Relaxed structures from a DFT study of W on Cd's site in Mg3CdTe4 (P-43m)

They can include metastable forms and reference structures, such as a clean host or a free molecule. Learned potentials proposed many of the starting structures, and made any amorphous part.

A periodic cell (Cd11Mg36Te48W, atomic moments summing to 1.6 μB), relaxed in r2SCAN+rVV10 with forces of up to 0.11 eV/Å left:
96
Lattice="6.4584 12.9167 6.4584 6.4584 6.4584 -12.9167 -6.4584 12.9167 -6.4584" pbc="T T T"
Mg 0.014 16.174 -16.151
Mg 3.23 12.904 -16.124
Mg 3.228 25.827 -16.131
Te 4.799 21 -14.565
Te 1.639 17.74 -14.529
Te 4.815 27.475 -14.546
Mg 3.175 9.724 -12.882
Cd 6.459 12.921 -12.905
Cd -0.045 12.954 -12.896
Mg -3.232 16.146 -12.891
Mg 3.229 16.139 -12.906
Cd -0.008 19.382 -12.912
Cd 6.445 19.388 -12.917
Mg 3.218 22.601 -12.92
Cd 6.448 25.853 -12.898
Te 4.832 11.27 -11.276
Te 1.638 14.546 -11.264
Te 8.097 14.553 -11.265
Te -1.626 17.737 -11.264
Te 4.818 17.745 -11.275
Te 1.625 21.016 -11.273
Te 8.084 21.015 -11.272
Te 4.812 24.197 -11.281
Te 8.098 27.457 -11.251
Mg 6.475 9.629 -9.731
Mg -0.014 9.696 -9.667
Mg 3.237 12.898 -9.681
Mg 0.011 16.148 -9.667
Mg 6.447 16.143 -9.683
Mg 3.217 19.375 -9.68
Mg 9.655 19.355 -9.679
Mg 6.446 22.611 -9.678
Mg 3.227 25.836 -9.683
Mg -3.263 12.912 -9.617
Te 4.821 8.084 -8.106
Te 1.642 11.275 -8.079
Te 8.077 11.254 -8.117
Te -1.628 14.55 -8.071
Te 4.815 14.551 -8.088
Te 8.065 17.745 -8.072
Te 1.63 17.751 -8.066
Te 4.798 21.027 -8.084
Te 11.231 21.063 -8.1
Te 1.63 24.216 -8.073
Te 8.053 24.222 -8.07
Te 4.81 27.499 -8.105
Cd 0.034 6.458 -6.468
Mg 3.247 9.679 -6.452
Cd 6.478 12.923 -6.472
Mg 9.712 16.19 -6.453
Mg -3.197 9.669 -6.397
Cd 0.022 12.925 -6.442
Mg -3.264 16.097 -6.429
Mg 3.23 16.148 -6.444
Cd -0.017 19.377 -6.421
Cd 6.424 19.392 -6.448
Mg 3.212 22.616 -6.431
Te -4.912 14.4 -4.92
Te 11.414 17.81 -4.919
Te 1.662 8.078 -4.809
Te -1.587 11.27 -4.797
Te 4.84 11.289 -4.826
Te 1.648 14.554 -4.798
Te 8.117 14.566 -4.836
Te -1.659 17.716 -4.814
Te 4.819 17.739 -4.802
Te 1.627 21.022 -4.781
Te 8.073 21.008 -4.809
Te 4.791 24.216 -4.784
Mg 9.724 19.362 -3.281
Mg 0.002 3.261 -3.227
Mg 3.242 6.442 -3.197
Mg 0.043 9.675 -3.2
Mg 6.461 9.697 -3.213
Mg -3.239 12.886 -3.25
Mg 3.247 12.909 -3.216
Mg -0.007 16.142 -3.216
Mg 6.476 16.143 -3.228
Mg 3.222 19.366 -3.203
Mg 0.03 22.635 -3.158
Te 8.13 17.742 -1.654
Te 1.638 4.816 -1.608
Te -1.63 8.094 -1.628
Te 4.829 8.1 -1.614
Te 1.657 11.286 -1.602
Te 4.832 14.562 -1.626
Te 1.617 17.74 -1.615
Te 4.821 21.008 -1.62
Te 1.593 24.245 -1.455
Mg 3.251 9.692 0.038
Cd 6.453 12.934 0.026
Mg 3.226 16.147 0.009
Te 4.83 17.754 1.625
Te 4.845 11.285 1.677
Te 8.094 14.553 1.669
W 6.34 12.986 6.319

A periodic cell (Cd11Mg36Te48W, charge -1, atomic moments summing to 3.6 μB), relaxed in r2SCAN+rVV10:
96
Lattice="6.4584 12.9167 6.4584 6.4584 6.4584 -12.9167 -6.4584 12.9167 -6.4584" pbc="T T T"
W 0.001 19.359 -19.356
Te 1.603 20.989 -17.757
Mg 3.191 19.391 -16.175
Mg 3.232 25.825 -16.136
Te 4.816 21.005 -14.555
Te 4.817 27.469 -14.551
Te 4.82 14.551 -14.548
Te 1.637 17.737 -14.545
Cd 6.459 12.909 -12.912
Mg 3.226 16.148 -12.912
Cd -0.001 19.377 -12.924
Cd 6.46 19.39 -12.912
Mg 3.229 22.606 -12.921
Cd 6.459 25.847 -12.913
Te 4.82 11.28 -11.278
Te 1.635 14.551 -11.274
Te 8.096 14.55 -11.275
Te -1.635 17.744 -11.279
Te 4.828 17.738 -11.276
Te 1.637 21.012 -11.277
Te 8.103 21.003 -11.269
Te 4.827 24.194 -11.28
Mg 6.469 9.659 -9.71
Mg 3.231 12.91 -9.686
Mg -0.008 16.14 -9.681
Mg 6.467 16.149 -9.676
Mg 3.232 19.374 -9.683
Mg 0.003 22.607 -9.682
Mg 6.47 22.604 -9.681
Mg 3.236 25.837 -9.683
Mg 9.686 25.822 -9.685
Mg 6.448 29.086 -9.71
Te 4.816 8.097 -8.088
Te 1.631 11.284 -8.085
Te 8.082 11.28 -8.09
Te -1.643 14.552 -8.094
Te 4.82 14.555 -8.089
Te 1.633 17.74 -8.091
Te 8.098 17.738 -8.085
Te 4.822 21.012 -8.089
Te 1.638 24.201 -8.088
Te 8.101 24.19 -8.079
Te 4.831 27.47 -8.091
Mg 3.227 9.683 -6.454
Cd -0.015 12.92 -6.454
Mg 3.23 16.15 -6.451
Cd 6.472 19.378 -6.453
Mg 9.725 22.564 -6.474
Cd 6.457 25.827 -6.458
Cd 6.466 12.923 -6.449
Mg -3.265 16.111 -6.436
Mg 9.721 16.174 -6.434
Cd 0 19.377 -6.446
Mg 3.231 22.606 -6.445
Te 1.633 8.093 -4.815
Te -1.641 11.282 -4.82
Te 4.822 11.283 -4.818
Te 1.636 14.552 -4.818
Te 8.099 14.556 -4.818
Te -1.641 17.736 -4.827
Te 4.824 17.745 -4.817
Te 11.304 17.758 -4.832
Te 1.632 21.012 -4.815
Te 8.098 21.012 -4.815
Te 4.824 24.202 -4.815
Mg 9.716 19.357 -3.252
Mg 3.222 6.451 -3.22
Mg -0.01 9.691 -3.231
Mg 3.227 12.915 -3.221
Mg -0.01 16.146 -3.226
Mg 6.467 16.15 -3.223
Mg 3.227 19.38 -3.22
Mg 0.014 22.632 -3.195
Mg 6.456 22.599 -3.228
Mg 3.197 25.813 -3.199
Te 1.633 4.818 -1.631
Te 4.823 8.094 -1.635
Te 1.632 11.277 -1.63
Te 4.824 14.554 -1.634
Te 1.633 17.735 -1.63
Te 8.095 17.747 -1.631
Te 4.817 21.016 -1.626
Te 1.608 24.224 -1.61
Mg 3.233 9.69 0.009
Cd 6.46 12.92 0.015
Mg 3.231 16.145 0.013
Mg 9.686 16.143 -0.002
Cd 6.451 19.374 0
Mg 3.193 22.635 -0.014
Te 4.825 11.28 1.637
Te 8.099 14.555 1.637
Te 4.831 17.734 1.642
Te 1.643 21.007 1.644
Mg 3.267 12.93 3.269
Mg 6.442 16.111 3.262
Te 4.861 14.517 4.856

A periodic cell (Cd11Mg36Te48W, charge +1, atomic moments summing to 2.4 μB), relaxed in r2SCAN+rVV10:
96
Lattice="6.4584 12.9167 6.4584 6.4584 6.4584 -12.9167 -6.4584 12.9167 -6.4584" pbc="T T T"
Mg 0.012 16.173 -16.16
Mg 3.228 12.913 -16.116
Mg 3.233 25.834 -16.134
Te 4.805 21 -14.559
Te 4.82 14.563 -14.544
Te 1.616 17.746 -14.538
Te 4.832 27.473 -14.532
Cd 6.459 12.949 -12.899
Cd -0.028 12.963 -12.909
Mg 3.222 16.15 -12.908
Cd -0.006 19.378 -12.881
Cd 6.454 19.374 -12.91
Mg 3.221 22.593 -12.911
Cd 6.455 25.813 -12.901
Mg 3.133 9.763 -12.826
Te 4.831 11.293 -11.272
Te 1.637 14.555 -11.269
Te 8.105 14.562 -11.261
Te -1.639 17.737 -11.255
Te 4.814 17.748 -11.279
Te 1.63 21.013 -11.264
Te 8.092 21.015 -11.262
Te 4.81 24.19 -11.275
Te 8.081 27.454 -11.257
Mg 3.209 6.508 -9.679
Mg 6.44 9.658 -9.715
Mg -3.207 12.95 -9.663
Mg 3.233 12.925 -9.668
Mg 6.438 16.143 -9.692
Mg 0.02 16.161 -9.672
Mg 9.64 19.345 -9.684
Mg 3.22 19.372 -9.675
Mg 0 22.606 -9.669
Mg 6.443 22.603 -9.675
Mg 3.227 25.833 -9.681
Mg -0.026 9.709 -9.648
Te 4.833 8.089 -8.088
Te 8.092 11.246 -8.125
Te 1.65 11.277 -8.082
Te -1.605 14.551 -8.072
Te 4.827 14.554 -8.08
Te 8.053 17.746 -8.079
Te 1.633 17.754 -8.06
Te 4.802 21.02 -8.085
Te 1.634 24.207 -8.079
Te 8.057 24.22 -8.076
Te 4.807 27.513 -8.113
Te 11.233 20.99 -7.956
Cd 6.475 12.908 -6.474
Mg -3.218 16.139 -6.479
Mg 9.67 16.154 -6.491
Mg 3.22 3.233 -6.426
Cd 0.023 6.434 -6.427
Mg -3.142 9.615 -6.353
Mg 3.244 9.689 -6.441
Cd 0.043 12.92 -6.439
Mg 3.23 16.145 -6.445
Cd -0.009 19.381 -6.427
Cd 6.414 19.383 -6.446
Mg 3.215 22.608 -6.442
Te -4.9 14.388 -4.934
Te 11.373 17.88 -4.945
Te 1.653 8.083 -4.808
Te -1.577 11.274 -4.796
Te 4.845 11.287 -4.82
Te 1.652 14.553 -4.798
Te 8.115 14.564 -4.831
Te -1.655 17.716 -4.809
Te 4.814 17.738 -4.803
Te 1.629 21.027 -4.778
Te 8.042 21.018 -4.797
Te 4.801 24.216 -4.804
Mg -0.002 3.226 -3.188
Mg 3.234 6.455 -3.199
Mg 0.044 9.677 -3.19
Mg -3.203 12.855 -3.213
Mg 3.246 12.909 -3.217
Mg 0 16.134 -3.218
Mg 6.462 16.143 -3.228
Mg 3.223 19.364 -3.206
Mg 0.006 22.621 -3.182
Te 1.621 4.821 -1.605
Te 4.825 8.098 -1.609
Te 1.66 11.289 -1.602
Te 4.828 14.559 -1.627
Te 1.628 17.729 -1.618
Te 8.116 17.736 -1.644
Te 4.833 20.982 -1.609
Te 1.66 24.231 -1.448
Mg 3.25 9.697 0.034
Cd 6.456 12.923 0.001
Mg 3.23 16.14 0.012
Te 4.846 11.301 1.681
Te 8.076 14.546 1.676
Te 4.823 17.719 1.671
W 6.441 12.936 6.359

A periodic cell (Cd5Mg18Te24W, charge +3, net moment 1 μB), relaxed in HSE06 with forces of up to 0.16 eV/Å left:
48
Lattice="6.4584 -6.4584 6.4584 6.4584 -6.4584 -6.4584 6.4584 12.9167 0" pbc="T T T"
Te 7.927 -4.986 -4.941
Te 11.456 4.984 -4.942
Te 11.279 -1.668 -4.808
Te 8.097 1.669 -4.808
Mg 9.687 0 -3.263
Mg 9.8 -6.553 -3.196
Mg 6.37 -3.141 -3.192
Mg 13.008 3.134 -3.194
Mg 9.583 6.548 -3.195
Te 8.104 -8.096 -1.67
Te 11.252 -4.807 -1.663
Te 8.122 -1.671 -1.679
Te 11.257 1.667 -1.68
Te 8.126 4.804 -1.664
Te 11.281 8.085 -1.664
Te 14.501 -1.598 -1.602
Te 4.878 1.594 -1.599
Mg 16.043 -3.304 -0.114
Mg 3.336 3.303 -0.115
Cd 6.465 -6.465 -0.015
Cd 12.902 -6.367 -0.001
Mg 9.695 -3.22 0.004
Cd 6.57 -0.021 -0.002
Cd 12.807 0.014 -0.005
Mg 9.681 3.216 0.003
Cd 6.478 6.364 0
Mg 3.319 -3.312 0.087
Mg 16.061 3.308 0.094
Te 11.266 -8.055 1.62
Te 8.085 -4.847 1.616
Te 4.88 -1.662 1.618
Te 14.498 1.654 1.619
Te 11.297 4.838 1.614
Te 8.116 8.053 1.617
Te 11.255 -1.631 1.653
Te 8.12 1.63 1.653
Mg 9.757 -6.344 3.192
Mg 6.601 -3.161 3.188
Mg 12.898 -3.213 3.224
Mg 6.476 3.212 3.224
Mg 12.78 3.154 3.19
Mg 9.624 6.337 3.186
Mg 9.689 0.001 3.251
Te 5 -4.975 4.933
Te 8.073 -1.599 4.884
Te 11.305 1.598 4.887
Te 14.378 4.971 4.935
W 12.911 6.458 6.456

A periodic cell (Cd5Mg18Te24W, charge +2, net moment 2 μB), relaxed in HSE06 with forces of up to 0.10 eV/Å left:
48
Lattice="6.4584 -6.4584 6.4584 6.4584 -6.4584 -6.4584 6.4584 12.9167 0" pbc="T T T"
W 6.453 -6.455 -6.451
Te 7.988 -4.928 -4.927
Te 11.381 4.931 -4.928
Te 11.27 -1.664 -4.825
Te 8.102 1.664 -4.824
Mg 9.687 0.001 -3.26
Mg 9.74 -6.527 -3.2
Mg 6.388 -3.18 -3.203
Mg 12.982 3.181 -3.205
Mg 9.634 6.531 -3.201
Te 11.252 -4.814 -1.66
Te 8.108 -1.66 -1.676
Te 11.267 1.66 -1.674
Te 8.122 4.813 -1.664
Te 8.102 -8.104 -1.634
Te 4.812 -4.813 -1.63
Te 14.51 -1.613 -1.616
Te 4.863 1.612 -1.613
Te 11.379 -11.381 -1.521
Te 7.985 11.387 -1.519
Mg 16.093 -3.265 -0.081
Mg 3.278 3.265 -0.081
Cd 6.458 -6.46 -0.002
Cd 12.901 -6.394 0.001
Mg 9.694 -3.215 -0.003
Cd 6.523 -0.025 -0.003
Cd 12.853 0.023 -0.002
Mg 9.679 3.215 -0.005
Cd 6.474 6.391 -0.002
Mg 9.647 -9.643 0.082
Mg 9.722 9.647 0.079
Te 11.264 -8.052 1.646
Te 8.086 -4.827 1.616
Te 4.856 -1.657 1.644
Te 11.267 -1.625 1.639
Te 8.104 1.627 1.639
Te 14.513 1.659 1.646
Te 11.285 4.828 1.615
Te 8.106 8.056 1.643
Mg 9.712 -6.368 3.217
Mg 6.548 -3.197 3.215
Mg 12.907 -3.215 3.218
Mg 9.685 0.001 3.237
Mg 6.462 3.216 3.218
Mg 12.819 3.198 3.217
Mg 9.656 6.37 3.213
Te 8.073 -1.605 4.86
Te 11.298 1.603 4.862

A periodic cell (Cd5Mg18Te24W, charge +1, net moment 3 μB), relaxed in HSE06:
48
Lattice="6.4584 -6.4584 6.4584 6.4584 -6.4584 -6.4584 6.4584 12.9167 0" pbc="T T T"
Te 8.042 -4.975 -4.954
Te 11.314 4.984 -4.947
Te 11.269 -1.656 -4.827
Te 8.1 1.657 -4.827
Mg 6.445 -3.268 -3.291
Mg 12.919 3.271 -3.293
Mg 9.732 -6.516 -3.245
Mg 9.686 0.002 -3.242
Mg 9.632 6.525 -3.236
Te 4.842 -4.838 -1.658
Te 8.101 -1.694 -1.693
Te 11.271 1.694 -1.69
Te 14.528 4.841 -1.667
Te 11.249 -4.831 -1.649
Te 14.487 -1.615 -1.622
Te 4.888 1.616 -1.616
Te 8.121 4.83 -1.647
Te 1.697 -1.6 -1.501
Te 17.686 1.597 -1.48
Cd 6.458 -6.46 0.006
Cd 12.91 -6.429 -0.004
Mg 9.673 -3.237 0.012
Mg 16.103 -3.215 -0.041
Cd 6.519 -0.058 -0.005
Cd 12.856 0.052 -0.007
Mg 3.267 3.217 -0.043
Mg 9.698 3.237 0.014
Cd 6.465 6.427 0
Mg 3.33 -3.293 0.066
Mg 16.039 3.296 0.064
Te 11.277 -8.087 1.63
Te 11.267 -1.624 1.629
Te 8.102 1.625 1.631
Te 8.095 8.092 1.633
Te 8.091 -4.851 1.664
Te 4.896 -1.69 1.675
Te 14.47 1.691 1.672
Te 11.281 4.854 1.665
Mg 9.747 -6.422 3.237
Mg 12.923 -3.206 3.219
Mg 9.687 0.003 3.241
Mg 6.446 3.207 3.219
Mg 9.633 6.432 3.243
Mg 6.496 -3.28 3.304
Mg 12.872 3.277 3.301
Te 8.095 -1.634 4.854
Te 11.279 1.636 4.86
W 12.919 6.446 6.355

A periodic cell (Cd5Mg18Te24W, net moment 2 μB), relaxed in HSE06:
48
Lattice="6.4584 -6.4584 6.4584 6.4584 -6.4584 -6.4584 6.4584 12.9167 0" pbc="T T T"
Te 8.068 -4.925 -4.958
Te 11.304 4.918 -4.95
Te 11.278 -1.641 -4.829
Te 8.09 1.639 -4.829
Mg 9.696 -6.49 -3.277
Mg 6.479 -3.285 -3.309
Mg 12.89 3.286 -3.303
Mg 9.673 6.492 -3.278
Mg 9.686 0.001 -3.234
Te 4.845 -4.836 -1.662
Te 8.099 -1.682 -1.676
Te 11.274 1.678 -1.671
Te 14.528 4.836 -1.663
Te 11.256 -4.847 -1.643
Te 14.496 -1.627 -1.63
Te 4.877 1.627 -1.627
Te 8.116 4.846 -1.643
Te 1.676 -1.62 -1.498
Te 17.708 1.616 -1.498
Cd 6.459 -6.46 0.002
Cd 12.909 -6.461 -0.002
Mg 3.305 -3.271 0.041
Mg 9.674 -3.245 0.012
Mg 16.113 -3.21 -0.017
Cd 6.5 -0.045 -0.008
Cd 12.878 0.04 -0.007
Mg 3.253 3.213 -0.02
Mg 9.699 3.246 0.013
Mg 16.072 3.267 0.029
Cd 6.465 6.457 0.003
Te 11.274 -8.096 1.638
Te 11.271 -1.626 1.631
Te 8.1 1.629 1.631
Te 8.092 8.099 1.639
Te 8.093 -4.845 1.668
Te 4.891 -1.674 1.663
Te 14.48 1.682 1.664
Te 11.27 4.857 1.67
Mg 12.933 -3.207 3.223
Mg 9.687 0.002 3.243
Mg 6.437 3.208 3.223
Mg 9.714 -6.46 3.266
Mg 6.459 -3.288 3.316
Mg 12.901 3.292 3.308
Mg 9.656 6.476 3.276
Te 8.101 -1.64 4.843
Te 11.272 1.642 4.849
W 12.903 6.459 6.392

A periodic cell (Cd5Mg18Te24W, charge -1, net moment 5 μB), relaxed in HSE06:
48
Lattice="6.4584 -6.4584 6.4584 6.4584 -6.4584 -6.4584 6.4584 12.9167 0" pbc="T T T"
Te 8.069 -4.824 -4.839
Te 11.291 -1.621 -4.84
Te 8.099 1.644 -4.842
Te 11.314 4.845 -4.831
Mg 9.658 -6.44 -3.265
Mg 6.463 -3.239 -3.252
Mg 12.928 3.259 -3.253
Mg 9.731 6.467 -3.26
Mg 9.695 0.013 -3.243
Mg 6.47 3.236 -3.235
Te 11.288 -4.82 -1.654
Te 8.107 4.843 -1.653
Te 8.116 -8.095 -1.633
Te 4.821 -4.802 -1.627
Te 8.097 -1.619 -1.647
Te 14.573 -1.629 -1.649
Te 4.825 1.65 -1.643
Te 11.297 1.638 -1.644
Mg 9.73 -9.715 -0.021
Cd 12.916 -6.465 -0.01
Cd 6.471 -6.45 -0.025
Mg 3.203 -3.183 -0.019
Mg 9.692 -3.227 -0.019
Mg 16.188 -3.193 0.013
W 0.012 -0.005 0.01
Cd 6.458 0.01 -0.009
Cd 12.94 0.005 -0.012
Mg 3.205 3.214 0.015
Mg 9.703 3.248 -0.018
Cd 6.479 6.481 -0.008
Te 11.279 -8.08 1.634
Te 8.101 -4.81 1.622
Te 4.829 -1.62 1.628
Te 11.29 -1.628 1.621
Te 14.561 1.641 1.627
Te 8.105 1.65 1.622
Te 11.291 4.835 1.621
Te 8.112 8.1 1.634
Mg 9.666 -6.464 3.243
Mg 6.446 -3.239 3.233
Mg 9.697 0.011 3.222
Mg 6.464 3.245 3.221
Mg 12.942 3.258 3.231
Mg 9.732 6.491 3.245
Te 8.071 -8.064 4.827
Te 4.873 -4.839 4.838
Te 8.104 -1.628 4.809
Te 11.291 1.646 4.813

A periodic cell (Cd5Mg18Te24W, charge -2, net moment 4 μB), relaxed in HSE06:
48
Lattice="6.4584 -6.4584 6.4584 6.4584 -6.4584 -6.4584 6.4584 12.9167 0" pbc="T T T"
W 13.297 6.054 -5.888
Te 8.028 -4.569 -4.867
Te 11.01 4.872 -4.859
Te 11.275 -1.588 -4.786
Mg 9.015 -6.95 -3.867
Mg 13.346 3.846 -3.805
Mg 12.83 -3.28 -3.181
Mg 9.734 0.109 -3.168
Mg 6.424 -3.168 -3.138
Mg 9.665 6.538 -3.141
Te 11.119 -4.941 -1.793
Te 11.421 1.82 -1.797
Te 14.496 -1.64 -1.657
Te 8.134 -1.573 -1.598
Te 4.838 1.649 -1.604
Te 8.072 4.83 -1.599
Te 8.18 -8.164 -1.462
Te 4.796 -4.759 -1.525
Te 11.555 -11.551 -1.337
Cd 12.785 -6.399 -0.093
Mg 9.757 -3.272 -0.064
Cd 12.86 0.109 -0.106
Mg 9.775 3.213 -0.065
Cd 6.499 -6.449 0.003
Mg 16.046 -3.266 -0.024
Mg 16.288 3.085 0.035
Mg 3.246 3.32 -0.024
Cd 6.486 0.01 0.064
Cd 6.494 6.481 0.076
Mg 3.105 -3.073 0.152
Te 14.481 -4.869 1.627
Te 11.3 -1.603 1.591
Te 8.127 1.703 1.64
Te 11.278 4.841 1.647
Te 11.283 -8.068 1.66
Te 8.118 -4.774 1.651
Te 4.943 -1.682 1.714
Te 14.519 1.626 1.651
Te 8.194 8.003 1.723
Mg 9.675 -6.443 3.24
Mg 12.915 -3.203 3.218
Mg 9.704 0.021 3.206
Mg 12.923 3.26 3.235
Mg 6.44 -3.357 3.393
Mg 9.825 6.466 3.404
Te 8.071 -8.054 4.817
Te 8.087 -1.576 4.803
Te 11.3 1.638 4.853

A periodic cell (Cd5Mg18Te24W, charge +4), relaxed in HSE06 with forces of up to 0.27 eV/Å left:
48
Lattice="6.4584 -6.4584 6.4584 6.4584 -6.4584 -6.4584 6.4584 12.9167 0" pbc="T T T"
W 12.904 6.468 -6.441
Te 7.929 -4.978 -4.983
Te 11.437 4.987 -4.985
Te 11.283 -1.669 -4.795
Te 8.088 1.669 -4.795
Mg 9.686 0.001 -3.271
Mg 9.846 -6.566 -3.133
Mg 6.335 -3.079 -3.126
Mg 13.031 3.081 -3.128
Mg 9.526 6.572 -3.132
Te 8.09 -8.081 -1.672
Te 11.262 -4.775 -1.652
Te 8.141 -1.661 -1.667
Te 11.233 1.659 -1.665
Te 8.112 4.775 -1.655
Te 11.286 8.078 -1.664
Te 14.501 -1.576 -1.589
Te 4.875 1.577 -1.583
Te 11.45 -11.435 -1.469
Mg 15.993 -3.35 -0.15
Mg 3.377 3.349 -0.148
Cd 6.462 -6.462 -0.019
Cd 12.907 -6.337 -0.003
Mg 9.695 -3.214 0.018
Cd 6.603 -0.003 0.001
Cd 12.773 -0.004 -0.001
Mg 9.676 3.213 0.016
Cd 6.469 6.334 -0.002
Mg 3.36 -3.357 0.132
Mg 16.014 3.358 0.134
Te 11.284 -8.048 1.607
Te 8.067 -4.845 1.608
Te 4.867 -1.626 1.602
Te 14.499 1.626 1.601
Te 11.305 4.846 1.606
Te 8.086 8.057 1.605
Te 11.244 -1.635 1.67
Te 8.128 1.635 1.67
Mg 9.801 -6.295 3.131
Mg 6.633 -3.093 3.126
Mg 12.732 3.088 3.123
Mg 9.573 6.302 3.127
Mg 12.882 -3.224 3.226
Mg 6.488 3.223 3.225
Mg 9.687 0 3.259
Te 8.055 -1.596 4.896
Te 11.317 1.593 4.899
Te 14.369 4.987 4.997

A periodic cell (Cd5Mg18Te24W, charge -4, net moment 2 μB), relaxed in HSE06:
48
Lattice="6.4584 -6.4584 6.4584 6.4584 -6.4584 -6.4584 6.4584 12.9167 0" pbc="T T T"
W 12.883 6.43 -5.477
Te 10.922 4.489 -5.194
Te 8.394 -4.521 -5.083
Mg 8.739 -6.874 -3.74
Mg 6.055 -4.164 -3.747
Mg 13.135 4.095 -3.643
Mg 10.566 6.705 -3.64
Mg 12.734 -3.289 -3.254
Mg 6.642 3.332 -3.244
Mg 9.723 0.048 -3.124
Te 11.111 -4.925 -1.717
Te 8.091 -1.69 -1.689
Te 14.384 -1.611 -1.74
Te 4.983 1.669 -1.698
Te 11.385 1.832 -1.744
Te 8.315 4.965 -1.736
Te 11.487 -11.479 -1.311
Te 4.785 -4.721 -1.275
Te 1.458 -1.429 -1.294
Te 14.667 4.704 -1.293
Mg 15.887 -3.487 -0.351
Mg 3.404 3.462 -0.281
Cd 12.681 -6.465 0.016
Mg 9.703 -3.224 -0.046
Cd 6.516 -0.118 -0.001
Cd 12.912 0.204 -0.023
Mg 9.741 3.291 -0.045
Cd 6.707 6.482 0.014
Cd 6.517 -6.46 0.096
Mg 3.119 -3.062 0.212
Mg 16.319 3.049 0.245
Te 14.502 -4.918 1.587
Te 11.352 -1.626 1.579
Te 8.08 1.701 1.595
Te 4.865 4.947 1.571
Te 8.149 -4.777 1.757
Te 4.825 -1.544 1.803
Te 14.579 1.571 1.831
Te 11.288 4.823 1.76
Te 8.084 8.156 1.833
Te 11.31 -8.122 1.859
Mg 9.696 0.005 3.095
Mg 9.619 -6.504 3.421
Mg 6.355 -3.317 3.358
Mg 13.033 3.331 3.383
Mg 9.771 6.541 3.395
Te 8.027 -1.501 4.739
Te 11.35 1.509 4.74

A periodic cell (Cd5Mg18Te24W, charge -3, net moment 3 μB), relaxed in HSE06:
48
Lattice="6.4584 -6.4584 6.4584 6.4584 -6.4584 -6.4584 6.4584 12.9167 0" pbc="T T T"
W 6.41 -6.407 -5.561
Te 8.398 -4.51 -4.978
Te 11.071 4.482 -5.043
Te 8.067 1.546 -4.821
Mg 8.702 -7.041 -3.913
Mg 5.987 -4.024 -3.821
Mg 10.391 6.753 -3.668
Mg 13.044 3.586 -3.393
Mg 12.794 -3.281 -3.204
Mg 6.625 3.324 -3.218
Mg 9.707 -0.009 -3.123
Te 8.331 4.985 -1.769
Te 11.137 -4.91 -1.722
Te 8.045 -1.712 -1.706
Te 14.468 -1.618 -1.675
Te 4.961 1.684 -1.67
Te 11.38 1.75 -1.694
Te 4.803 -4.75 -1.367
Te 14.579 4.782 -1.376
Te 11.461 -11.423 -1.332
Te 1.469 -1.408 -1.316
Mg 15.963 -3.45 -0.224
Mg 3.399 3.46 -0.213
Mg 9.698 -3.221 -0.078
Mg 9.735 3.308 -0.053
Cd 12.738 -6.407 -0.005
Cd 6.542 -0.078 -0.011
Cd 12.915 0.106 0.021
Cd 6.69 6.459 -0.019
Mg 9.772 -9.77 0.139
Cd 6.49 -6.412 0.145
Mg 3.18 -3.078 0.12
Te 11.326 -1.646 1.614
Te 8.104 1.718 1.603
Te 4.911 4.942 1.607
Te 11.249 -8.066 1.766
Te 8.142 -4.751 1.753
Te 4.83 -1.552 1.756
Te 14.556 1.634 1.764
Te 11.293 4.823 1.752
Te 8.172 8.116 1.757
Mg 9.705 0.028 3.127
Mg 9.628 -6.464 3.41
Mg 6.371 -3.269 3.355
Mg 13.027 3.345 3.389
Mg 9.792 6.52 3.401
Te 8.05 -1.503 4.764
Te 11.361 1.551 4.771

A periodic cell (Cd5Mg18Te24W), relaxed in HSE06:
48
Lattice="6.4584 -6.4584 6.4584 6.4584 -6.4584 -6.4584 6.4584 12.9167 0" pbc="T T T"
Te 8.024 -4.901 -4.922
Te 11.371 4.928 -4.924
Te 11.283 -1.638 -4.842
Te 8.114 1.66 -4.841
Mg 9.678 -6.464 -3.252
Mg 6.461 -3.24 -3.259
Mg 9.698 0.011 -3.252
Mg 12.925 3.257 -3.261
Mg 9.713 6.484 -3.256
Te 11.269 -4.822 -1.657
Te 8.103 -1.637 -1.671
Te 11.291 1.657 -1.663
Te 8.126 4.837 -1.661
Te 8.104 -8.097 -1.639
Te 4.826 -4.805 -1.635
Te 14.546 -1.629 -1.644
Te 1.573 -1.544 -1.551
Te 4.848 1.646 -1.647
Te 11.367 -11.349 -1.546
Mg 9.703 -9.682 0.01
Cd 6.466 -6.453 -0.008
Cd 12.919 -6.439 -0.007
Mg 3.228 -3.215 0.009
Mg 9.692 -3.216 -0.015
Mg 16.17 -3.202 -0.017
Cd 6.47 -0.012 -0.015
Cd 12.927 0.03 -0.013
Mg 3.23 3.223 -0.019
Mg 9.698 3.236 -0.01
Cd 6.487 6.453 -0.007
Te 11.28 -8.069 1.642
Te 8.098 -4.812 1.622
Te 4.842 -1.642 1.643
Te 11.29 -1.617 1.617
Te 8.099 1.638 1.62
Te 14.545 1.666 1.647
Te 11.288 4.834 1.627
Te 8.113 8.089 1.644
Mg 9.681 -6.437 3.239
Mg 6.472 -3.237 3.245
Mg 12.932 -3.21 3.212
Mg 9.699 0.012 3.222
Mg 6.458 3.228 3.216
Mg 9.712 6.463 3.248
Mg 12.916 3.262 3.251
Te 8.102 -1.618 4.822
Te 11.298 1.634 4.828
W 6.475 -6.446 6.445
